Calculated properties

trigonal BaInTeO6 in #149, neutral O vacancy, 27-atom cell by PBEsol => mean outward relaxation of the nearest neighbours around the defect 0.272 Å, largest host-atom relaxation distance 0.341 Å